When H trapped at a vacancy of Ta in Ta2N (P-31m) is calculated with r²SCAN (remark: not checked against measurements), the base-10 logarithm of the number of vacancies per host atom needed to bind half of the hydrogen atoms at 100 °C is -9.5, the base-10 logarithm of the number of vacancies per host atom needed to bind half of the hydrogen atoms at 400 °C is -5.3 and the base-10 logarithm of the number of vacancies per host atom needed to bind half of the hydrogen atoms at 800 °C is -3.3. We ran transition-state theory on CCSD(T)//PBE0-D3(BJ) on the gas-phase reaction IrHF4 → IrF3 + HF (remark: not checked against measurements; spin-orbit coupling is treated only roughly; a ground state's spin is unsure) and found that its lg(k∞/s⁻¹) at T = 200 °C is 6.5, its lg(k∞/s⁻¹) at T = 300 °C is 7.7 and its lg(k∞/s⁻¹) at T = 400 °C is 8.6. When the reaction Mo(C6H6)2 → C12H11Mo* + H* (by C-H scission, on the surface's metal atoms) at a full inhibitor layer of aniline (bound by aniline → C6H6N* + ½ H2; 4.5 per nm²), less one molecule per cell, on bare TiN(100) (1.78 nm² cell, gas at 10 Pa) is calculated with transition-state theory on optB88-vdW//r2SCAN+rVV10 (remark: not checked against measurements; other bonds change too; with estimated vibrations), the Arrhenius activation energy of the reaction from the adsorbed state at 250 °C is 1.02 eV and the log10[k(250 °C)/s⁻¹] for the adsorbed precursor state reacting is 2.9. When CHCCC/Mo(110) is calculated with rev-vdW-DF2 (remark: this method missed its lab check), the formation energy referenced to gas-phase CH$_{4}$ and H$_{2}$ is 3.58 eV. We ran r²SCAN on Mo on Hf's site in a stack of monoclinic HfO2(010) between Mo(110) electrodes (distance to the outermost electrode plane 2.2 Å, interface 1, neighbours: 1 Mo, 5 O, sheet density 9.4×10¹³ cm⁻²) (remark: one site in one model) and found that its defect-induced gain in Bader electrons of the electrode is -1.02, its shortest bond length of the Mo atom, to O is 2.02 Å and its charge state of the Mo atom by Bader charge partitioning is 0.80 e. We ran LAK on r2SCAN+rVV10 geometries on substitutionally doped 2H-MoSe$_{2}$ (P63/mmc, Re on Mo, site fraction 12.5%, N_Re = 2.0×10²¹ cm⁻³) (layered bulk, neutral dopants in a periodic supercell, undoped r2SCAN+rVV10 lattice parameters, without SOC) (remark: not checked against measurements) and found that its Fermi level position above the conduction band edge of the undoped host in the rigid-band approximation (RBA) at the same electron count is 0.223 eV and its DOS(E$_{F}$) of the pristine host under equivalent rigid-band electron doping is 2e+22 per eV per cm³. When the gas-phase reaction Pb(OEt)2 → PbH(OEt) + MeCHO is calculated with transition-state theory on CCSD(T)//PBE0-D3(BJ) (remark: not checked against measurements; the saddle lies below the separated products), the lg(k∞/s⁻¹) at T = 200 °C is 0.6, the lg(k∞/s⁻¹) at T = 300 °C is 2.8 and the lg(k∞/s⁻¹) at T = 400 °C is 4.4. When carbon-site boron paired with fluorine in an interstitial position in 4H-SiC (4H polytype, charge +1, spin 1/2, on the quasi-cubic site of C, about Cs symmetry, nucleus: C with 4 Si at 1.87 to 1.92 Å, 3.15 Å from the atom with the most spin, mean of 2 alike) is calculated with HSE06, the A$_{iso}$(¹³C) is 3.00 MHz, the ¹³C anisotropic hyperfine parameter b (A∥ = a + 2b) is 3.72 MHz, the spin density integrated over the atom's Voronoi cell is 0.030 electrons, the local s-channel spin population (PAW-sphere projection) is 0.001 electrons and the p contribution to the site's PAW-sphere spin magnetisation is 0.018 electrons. When the gas-phase dissociation TaCl4(OPh)⁻ → TaCl4 + OPh⁻ is calculated with ωB97M-V//ωB97X-D3(BJ) (remark: not checked against measurements), the 0 K dissociation energy is 3.37 eV. We ran r2SCAN with HSE06 band edges on hydrogen in an interstitial position in cubic Dy$_{2}$O$_{3}$ (remark: a lower state may be missing; a charge may not be stable; a further charge may be stable) and found that its max. stable charge state q is 1 e and its lowest thermodynamically stable charge state is -1 e. We ran r2SCAN-D4//ωB97X-D3(BJ) on the gas-phase dissociative electron attachment e⁻ + ZnEt(OSiH3) → ZnEt + SiH3O⁻ (remark: not checked against measurements) and found that its thermochemical threshold E$_{th}$(0 K) is 1.34 eV. When the band of the Si-H stretch of SiH bonded to Ge and two Si (one mode per cell) at the reacting site after the step SiH3CH3(g) → SiH2CH3* + H* (at the two atoms of one dimer (bare Si and bare Ge)) on silicon (001) (clean, 2x1 reconstruction) (lateral cell size 2.4 nm²) is calculated with PBEsol (remark: not checked against measurements; the product may have lower forms; rough, from few k-points), the I$_{IR}$ per cell (in-plane, x + y) is 12 km/mol. When substitutional As on one Si site 4.4 Å below the Si-terminated C54-TiSi$_{2}$(111) surface (indices refer to a cell with a < b < c) is calculated with rev-vdW-DF2 (remark: this method missed its lab check on pure metals; the clean surface is partly reconstructed), the substitutional impurity formation energy (μ_As set by gaseous AsH$_{3}$ minus 3/2 H$_{2}$, μ_Si by bulk solid Si) is -0.73 eV. When the recoil ejection of Cu from the surface of pristine Cu(111) (outermost Cu atom (9 Cu–Cu bonds to the surface) given a recoil energy of 5.187 eV along the outward normal, 0.66 nm² cell, 0 K, single trajectory) is calculated with r2SCAN molecular dynamics (remark: may be off, as the trajectory didn't conserve energy well), the ΔE$_{pot}$ at 132.1 fs is 4.44 eV and the ΔE$_{pot}$ at 167.97 fs is 4.63 eV. When Sc on In's site in zinc-blende InAs (F-43m) (neutral, 1e20 defects/cm³) is calculated with HSE06 (partly with r2SCAN force constants) + T-matrix and Boltzmann transport (remark: the same calculation in r2SCAN missed its lab check), the κ$_{L}$ (300 K, boundary MFP 20 nm) is 2.96 W m-1 K-1, the κ$_{L}$ (300 K, boundary MFP 100 nm) is 5.98 W m-1 K-1 and the κ$_{L}$ (300 K, boundary MFP 1000 nm) is 11.2 W m-1 K-1. When the reaction H2O* → OH* + H* on Ru(10-15) precovered with 1.8 acac per nm² (1.69 nm² cell, acac: acetylacetonate) is calculated with harmonic transition-state theory on rev-vdW-DF2 (remark: this method missed its lab check on clean surfaces' barriers; the barrier may be far too high, as the path may not begin at the reactant's lowest pose; any barrier to entering the layer is left out), the log10 of the reactive sticking probability at 300 °C, assuming no blocking by the layer is -0.9.